Simulation summary

1. Th$_3$RuPt$_2$Al$_3$ (space group P$\bar{6}$2m): r2SCAN net magnetic moment μ 0.00 μ_B/atom
2. Ce$_2$Ru$_5$Ge$_4$ (space group Fmmm): r2SCAN net magnetic moment μ 0.17 μ_B/atom